DFT results

- hexagonal ZnSmMg (space group #189): GGA-PBEsol mass density 5.584 g cm⁻³, average nearest-neighbor distance 2.958 Å, cell parameter a 7.474 Å, lattice parameter c 4.426 Å, Sm-site bond length averaged over the 15 nearest neighbours 3.469 Å
- rhombohedral SnZrBa2O6 (space group #148): HSE06 highest zone-center phonon frequency of the computed cell 789.7 cm⁻¹
- orthorhombic ZrLi2K2Se4 (space group #21): vdW-DF2 V/N 30.4 Å³ per atom
- tetragonal Cu4Ca4Sb3As (space group #107): LDA V/N 20.5 Å³ per atom
- tetragonal Ni4V3Nb (space group #107): LDA density of states within about 0.4 eV of the Fermi energy 0.952 states/eV per atom
- trigonal SiBiSe3 (space group #162): rVV10 V/N 28.3 Å³ per atom
- Rh2ZnSi (space group P4/mmm): MACE-MPA-0 (machine-learned potential) elastic modulus C44 77.95 GPa, Poisson's ratio νH in the Hill approximation 0.337, polycrystalline P-wave velocity 5.499 km s⁻¹, S-wave velocity of the polycrystalline material 2.728 km s⁻¹, θD from elastic constants 385.1 K
- tetragonal AgTiZr (space group #107), -1% axial strain in the [100] direction: r²SCAN lattice parameter c 11.85 Å, mass density 7.163 g cm⁻³, average nearest-neighbor distance 2.870 Å, shortest bond length from Ti to its first coordination sphere 2.827 Å, longest Ti–X distance (X = first-shell neighbor) 3.125 Å, average Poisson strain 0.332 %
- tetragonal Cs4FrHBr4 (space group #87): r²SCAN mass density 3.808 g cm⁻³, average nearest-neighbor distance 3.492 Å, cell parameter a 11.39 Å, lattice parameter c 7.228 Å, average distance between Fr and its 6 nearest neighbours 3.629 Å, average distance between Cs and its 6 nearest neighbours 3.606 Å
- tetragonal Y2LaO4I (space group #123): r²SCAN electron effective mass 0.81 mₑ
- Zr2VN3 (space group Amm2): HSE06 calculated bandgap energy 0.00 eV
- rhombohedral AlInS3 (space group #161): HSE06 calculated min. direct gap 2.714 eV
- tetragonal AlBiO3 (space group #99): HSE06+BSE refractive index n at 589 nm with electron-hole interaction 2.480
- monoclinic BiPTe2I2 (space group #6): GW (G0W0@r2SCAN) calculated bandgap energy 1.19 eV
- hexagonal PdBaO3 (space group #186), -1.2% axial strain in the [11-20] direction: BLYP elastic strain energy 0.692 meV/atom, uniaxial normal stress (compression negative) -1.117 GPa
- EuCo2Ge2 (space group I4/mmm): MACE-MPA-0 (machine-learned potential) lowest q = 0 optical phonon frequency ν_opt (minus sign if imaginary) 108.5 cm⁻¹
- cubic GaCoOsTi (space group #216): SevenNet-0 (machine-learned potential) V/N 13.7 Å³ per atom
- K4SeSO6 (space group P3m1): r2SCAN+D3(BJ) low-frequency dielectric constant 7.5
- cubic SnCdCs2Br6 (space group #225): WC calculated bandgap energy 1.07 eV
- ZrTiC2 (space group P-3m1), on the lattice of ZrTiN2: AM05 density of states within about 0.2 eV of the Fermi energy 0.169 states/eV per atom
- rhombohedral CoYH6 (space group #166): TPSS ΔHf -0.34 eV atom⁻¹
- tetragonal AgGdO (space group #129): GGA-PBEsol magnetic moment 2.32 μB/atom
- hexagonal SnZnHf4O2 (space group #187): r²SCAN (remark: doubtful: it relaxed to a cell whose proportions differ from the given one's by over 8%) density of states within about 0.2 eV of the Fermi energy 0.477 states/eV per atom
- tetragonal Rh4FeGe3 (space group #123): rev-vdW-DF2 magnetic moment 0.45 μB/atom